r2SCAN+rVV10 run on OH-terminated amorphous HfO2 (6.7 OH nm⁻²), (cyclopentadienyl)tris(dimethylamido)hafnium adsorbed on a full inhibitor layer of pyrrole (bound by pyrrole + OH* → C4H4N* + H2O; 3.3 per nm²), 1.19 nm² cell (remark: one patch of a glass that a learned potential made) finished: closest H···N contact, H of the molecule to N of an inhibitor = 2.39 angstrom, Hf height of the precursor above the pristine layer's top heavy atom = 1.0 angstrom, net molecular charge in the adsorbed state (Bader partitioning) = -0.01 e
r2SCAN+rVV10 run on clean Ru(0001) surface, tricarbonyl(2,3-dimethylbutadiene)ruthenium adsorbed on a full inhibitor layer of pyridine (bound by pyridine → pyridine*; 2.5 per nm²), 1.57 nm² cell (remark: it binds more strongly between the inhibitors) finished: closest H···N contact, H of the molecule to N of an inhibitor = 2.31 angstrom, Ru height of the precursor above the pristine layer's top heavy atom = 3.4 angstrom, net molecular charge in the adsorbed state (Bader partitioning) = -0.01 e